DFT results

When VI2 (No. 164) is calculated with r2SCAN meta-GGA, the magnetization M is 1.00 μB per atom.
When FePt2Cu (No. 47) (-1% uniaxial strain parallel to [010]) is calculated with GGA-PBE, the magnetization M is 0.00 μB per atom.